compound	case	theory	remark	result
the aqueous oxidation of the Ge-Ge bond of GeH2(GeH3)-GeH3 (a cluster model of germanium) by H2O2	4 further explicit waters, etchant at 1 mol/L, one-step oxidation	LC-ωPBE-D3(BJ)/SMD//B3LYP-D4	this method missed its lab check	Gibbs energy of the reactant complex relative to the separated reactants (25 °C) 24.1 kJ/mol; Gibbs energy of the transition state relative to the separated reactants (2 Ge-O bonds form, Ge-Ge breaks and O-O breaks, 25 °C) 189.1 kJ/mol; Gibbs energy of the product complex relative to the separated reactants (25 °C) -329.7 kJ/mol
aqueous cleavage of the Mo-O bond of MoO<sub>2</sub>(OH)-OMoO<sub>2</sub>OH (a cluster model of MoO<sub>3</sub>) by oxalic acid	3 extra explicit H2O, [etchant] = 1 M, incoming ligand coordinates to the metal first	ωB97M-V/SMD//B3LYP-D4	this method missed its lab check; includes the metal's uptake of water; the metal may hold too few waters; forms with a further bridge, which can be much lower, were left out	Gibbs energy of the reactant complex relative to the separated reactants (25 °C) 11.5 kJ/mol; Gibbs energy of the first transition state relative to the separated reactants (Mo-O forms, 25 °C) 25.9 kJ/mol; Gibbs energy of the first intermediate relative to the separated reactants (with the bond whole and a new group other than water on the metal, 25 °C) -14.0 kJ/mol; Gibbs energy of the second intermediate relative to the separated reactants (with the bond whole and a new group other than water on the metal, 25 °C) -29.0 kJ/mol; Gibbs energy of the third transition state relative to the separated reactants (Mo-O breaks, 25 °C) 2.9 kJ/mol; Gibbs energy of the product complex relative to the separated reactants (25 °C) -9.0 kJ/mol
cleavage of the Mo–O bond by aqueous F⁻ in the MoO<sub>2</sub>(OH)-OMoO<sub>2</sub>OH cluster model of MoO<sub>3</sub>	6 extra explicit H2O, [etchant] = 1 M, incoming ligand coordinates to the metal first	ωB97M-V/SMD//B3LYP-D4	this method missed its lab check; includes the metal's uptake of water; the metal may hold too few waters; forms with a further bridge, which can be much lower, were left out	Gibbs energy of the reactant complex relative to the separated reactants (25 °C) -38.2 kJ/mol; Gibbs energy of the first transition state relative to the separated reactants (Mo-F forms and H transfer, 25 °C) -17.5 kJ/mol; Gibbs energy of the intermediate relative to the separated reactants (with the bond whole and a new group other than water on the metal, 25 °C) -63.7 kJ/mol; Gibbs energy of the product complex relative to the separated reactants (25 °C) -37.5 kJ/mol
aqueous-phase acidic hydrolysis of the silicon–nitrogen bond by H<sub>3</sub>O⁺ in silicon nitride modeled as the SiF<sub>3</sub>-N(SiH<sub>3</sub>)<sub>2</sub> cluster	6 added explicit waters, c(etchant) = 1 mol/L, along the associative path	ωB97M-V/SMD//B3LYP-D4	this method missed its lab check; probably too high, as the hydronium must stay beside the bond	Gibbs energy of the reactant complex relative to the separated reactants (25 °C) 31.6 kJ/mol; Gibbs energy of the first transition state relative to the separated reactants (Si-O forms, 25 °C) 37.9 kJ/mol; Gibbs energy of the first intermediate relative to the separated reactants (adduct, 25 °C) 20.9 kJ/mol; Gibbs energy of the second intermediate relative to the separated reactants (adduct, 25 °C) 23.8 kJ/mol; Gibbs energy of the third transition state relative to the separated reactants (H transfer, 25 °C) 35.2 kJ/mol; Gibbs energy of the third intermediate relative to the separated reactants (adduct, 25 °C) 12.1 kJ/mol